Computed values

Crystal	Symmetry	System	Functional	Remark	Work function [eV]
intermetallic AgAl6(11-20) surface	R-3m, #166	film 4.3 angstroms in thickness	r2SCAN+D3(BJ)-ATM	-	4.3
intermetallic LuPtSn(10-10) surface	P-62m, #189	film 6.4 angstroms in thickness	r2SCAN+SOC	-	3.6
tungsten molybdenum carbide W4Mo2C3	Cm, #8	(010) face, film 18.0 angstroms in thickness	LDA	-	4.5
intermetallic Ba9Ga4(101) surface	I4/m, #87	film 10.4 angstroms in thickness	r²SCAN	-	2.3
intermetallic NbRh4Al5(110) surface	P4/mmm, #123	film 6.3 angstroms in thickness	r²SCAN	-	4.6
barium iridium arsenide BaIr2As2	I4/mmm, #139	(100) face, film 8.1 angstroms in thickness	HISS+SOC	-	3.7
intermetallic CaPtCuGa2(100) surface	I-4m2, #119	film 4.1 angstroms in thickness	r2SCAN+SOC	-	3.8
TiIn	-	(001) film, about 10 Å thick ({10-10} on the underlying hexagonal axes), with Cd for the outermost In	r²SCAN	doubtful	4.3
intermetallic Nb8Rh(110) surface	I4/mmm, #139	film 20.5 angstroms in thickness	HSE	-	4.6
ordered Zr0.75Ti0.25Rh(110) surface	P4/mmm, #123	film 4.4 angstroms in thickness	GGA-PBEsol	-	3.9
intermetallic YSc2Ni3(110) surface	P4/mmm, #123	film 9.0 angstroms in thickness	GGA-PBEsol	-	3.4
Sn5S6Se4	-	Cl substituting for S (site 2 of 3) in a sheet, 1 in 12	HSE	doubtful	4.9
platinum zinc aluminum silicide Pt2Zn4AlSi	P-6m2, #187	(11-20) face, film 4.2 angstroms in thickness	r²SCAN	-	4.6
LaFe2PN(100) surface	Cmcm, #63	film 3.7 angstroms in thickness	r2SCAN+rVV10	-	3.4
CoPt	P4/nmm	(101) surface, 10.0 Å film	r²SCAN	-	4.9
PdAl4Si	I41/amd	(110) surface, 10.5 Å film	r²SCAN	-	4.4
intermetallic Sn2HgBi2(001) surface	P-1, #2	film 5.7 angstroms in thickness	LDA	-	4.6
intermetallic Nb2Rh5Pt5(100) surface	C2/m, #12	film 5.2 angstroms in thickness	HISS	-	4.7
chromium tantalum carbide CrTaC2	P4/mmm, #123	(110) face, film 6.5 angstroms in thickness	HSE	doubtful	4.4
titanium ruthenium silicide TiRu5Si4	P4/mmm, #123	(101) face, film 11.5 angstroms in thickness	HSE	-	4.1
Pt8Pd	I4/mmm	(110) surface, 17.6 Å film	GGA-PBEsol	-	5.8
intermetallic TiVMoCo(110) surface	F-43m, #216	film 10.5 angstroms in thickness	LDA	-	4.8
barium nickel silicide BaNiSi	Cmce, #64	(001) face, film 15.0 angstroms in thickness	HSE	doubtful: this k-mesh is coarse for a metal	3.7
Hf3TiS4Se4	-	P atom occupying a S lattice site (PS) (site 4 of 4) in a sheet, on 1 of 12 sublattice sites	GGA-PBEsol	doubtful	5.9
intermetallic TaNbNi(100) surface	Fddd, #70	film 7.5 angstroms in thickness	SG4	-	4.3
hafnium zirconium tantalum silicide HfZrTa2Si2	I4mm, #107	(100) face, film 3.8 angstroms in thickness	HSE	-	3.9
intermetallic Ti8In(001) surface	I4/mmm, #139	film 3.9 angstroms in thickness	r2SCAN+rVV10	-	3.8
intermetallic PtNi3Al6(11-20) surface	P3m1, #156	film 4.1 angstroms in thickness	HISS	-	4.7
intermetallic Pd4Au3Al(100) surface	I4/mmm, #139	film 6.1 angstroms in thickness	WC	-	5.1
intermetallic TaVMo(100) surface	P4/nmm, #129	film 7.8 angstroms in thickness	TM	-	4.0
zirconium nickel germanide ZrNiGe	Pnma, #62	(100) face, film 9.8 angstroms in thickness	HSE	-	4.4
Pt3Ag7	Pmm2	(110) surface, 4.6 Å film	HSE	-	4.9